r2SCAN+rVV10 run on TiMoSe4 (P-6m2, No. 187) (remark: doubtful) finished: average DOS within approximately ±0.2 eV of the Fermi level = 0.178 states/eV per atom
PBEsol run on MnCoB4 (Pmm2, No. 25), biaxially strained by +1.2% in the (001) plane finished: average DOS within approximately ±0.2 eV of the Fermi level = 0.266 states/eV per atom, total energy per atom referenced to zero strain = 4.240 meV per atom, avg. in-plane stress (+ = tension) = 7.425 GPa
PBE run on MoGeSi (I4mm, No. 107), uniaxially strained by +1.5% along [110] (remark: doubtful) finished: average DOS within approximately ±0.2 eV of the Fermi level = 0.130 states/eV per atom
RPBE run on PtPdBr8 (Imm2, No. 44) finished: average DOS within approximately ±0.2 eV of the Fermi level = 1.044 states/eV per atom, G_H = 5.49 GPa, VRH Young's modulus = 14.71 GPa, ν_VRH = 0.339, polycrystalline longitudinal elastic wave velocity v_l = 2.085 km s⁻¹, transverse acoustic velocity v_T in polycrystalline form = 1.029 km s⁻¹
r2SCAN run on hcp Tl, biaxially strained by +1% in the (0001) plane finished: average DOS within approximately ±0.2 eV of the Fermi level = 0.415 states/eV per atom, mean carrier speed at the Fermi energy = 11.11 10⁵ m/s, avg. in-plane stress (+ = tension) = 0.514 GPa
revTPSS run on α′-Ag3In (Pm-3m, No. 221), (110) in-plane biaxial strain of +1.5%, no out-of-plane cell relaxation finished: average DOS within approximately ±0.2 eV of the Fermi level = 0.292 states/eV per atom, mean carrier speed at the Fermi energy = 12.33 10⁵ m/s, total energy per atom referenced to zero strain = 5.529 meV per atom, avg. in-plane stress (+ = tension) = 3.410 GPa
PBE+D3(BJ)+SOC run on LiPb (P-6m2, No. 187) finished: average DOS within approximately ±0.2 eV of the Fermi level = 0.335 states/eV per atom
LDA run on NiHgSi4 (P4/mmm, No. 123), pressure: 6 GPa finished: average DOS within approximately ±0.2 eV of the Fermi level = 0.415 states/eV per atom
PBEsol run on RuWO5 (I4mm, No. 107), [100], [001] shear strain component = +1.5% finished: average DOS within approximately ±0.2 eV of the Fermi level = 0.588 states/eV per atom, spin polarisation in the vicinity of the Fermi level = -8.76 %, largest local spin magnetic moment μ_spin = 0.405 μ_B, total energy per atom referenced to zero strain = 0.153 meV per atom, τ_shear = 0.191 GPa
LDA run on B2 LaZn finished: average DOS within approximately ±0.2 eV of the Fermi level = 1.075 states/eV per atom, mean carrier speed at the Fermi energy = 4.045 10⁵ m/s
PBEsol run on L12 NbZn3 (Pm-3m, No. 221) finished: average DOS within approximately ±0.2 eV of the Fermi level = 0.340 states/eV per atom, mean carrier speed at the Fermi energy = 5.555 10⁵ m/s, G_H = 80.89 GPa, VRH Young's modulus = 203.3 GPa, elastic stiffness constant C11 = 217.2 GPa, elastic stiffness constant C12 = 100.2 GPa
r2SCAN run on PtIrGeSi (Pmn21, No. 31) finished: average DOS within approximately ±0.2 eV of the Fermi level = 0.136 states/eV per atom
PBE run on Au3Cu3Sn2 (R-3m, No. 166) finished: average DOS within approximately ±0.2 eV of the Fermi level = 0.267 states/eV per atom
AM05 run on L12 MnPt3 finished: average DOS within approximately ±0.2 eV of the Fermi level = 0.819 states/eV per atom, mean carrier speed at the Fermi energy = 4.047 10⁵ m/s, spin polarisation in the vicinity of the Fermi level = 30.31 %, largest local spin magnetic moment μ_spin = 3.663 μ_B; vs experiment: ordered moment = 3.64 μB (Cu3Au type, for Mn)
PBEsol run on AuCu6 (R-3m) finished: average DOS within approximately ±0.2 eV of the Fermi level = 0.301 states/eV per atom
RPBE run on ordered Ta0.5Nb0.5C (R-3m, No. 166) finished: average DOS within approximately ±0.2 eV of the Fermi level = 0.349 states/eV per atom, mean carrier speed at the Fermi energy = 7.298 10⁵ m/s
PBEsol run on B2 ScAl (Pm-3m, No. 221), biaxially strained by +2.4% in the (001) plane finished: average DOS within approximately ±0.2 eV of the Fermi level = 0.423 states/eV per atom, mean carrier speed at the Fermi energy = 4.442 10⁵ m/s, total energy per atom referenced to zero strain = 4.449 meV per atom, avg. in-plane stress (+ = tension) = 1.686 GPa
WC run on ErGa3 (Pm-3m) finished: average DOS within approximately ±0.2 eV of the Fermi level = 2.183 states/eV per atom, mean carrier speed at the Fermi energy = 1.470 10⁵ m/s, spin polarisation in the vicinity of the Fermi level = -83.38 %, largest local spin magnetic moment μ_spin = 2.510 μ_B
PBEsol run on MnHI (P63/mmc, No. 194) (remark: doubtful) finished: average DOS within approximately ±0.2 eV of the Fermi level = 0.229 states/eV per atom, spin polarisation in the vicinity of the Fermi level = -42.57 %
GFN1-xTB (tight binding) run on PbSi3C2Ge2 (P3m1, No. 156) finished: average DOS within approximately ±0.2 eV of the Fermi level = 0.223 states/eV per atom
optB88-vdW run on GaSbP2 (P-4m2, No. 115), keeping the GaAlP2 lattice finished: average DOS within approximately ±0.2 eV of the Fermi level = 0.562 states/eV per atom
PBE run on Heusler FeCo2Ge (Fm-3m, No. 225) (remark: doubtful) finished: average DOS within approximately ±0.2 eV of the Fermi level = 0.725 states/eV per atom, spin polarisation in the vicinity of the Fermi level = -47.18 %
PBEsol run on MnFe2 (Fmmm, No. 69) finished: average DOS within approximately ±0.2 eV of the Fermi level = 1.156 states/eV per atom, mean carrier speed at the Fermi energy = 2.949 10⁵ m/s, spin polarisation in the vicinity of the Fermi level = 49.13 %, largest local spin magnetic moment μ_spin = 2.255 μ_B
r2SCAN run on IrSi (Pm-3m), on the lattice of CoSi finished: average DOS within approximately ±0.2 eV of the Fermi level = 0.864 states/eV per atom, mean carrier speed at the Fermi energy = 4.263 10⁵ m/s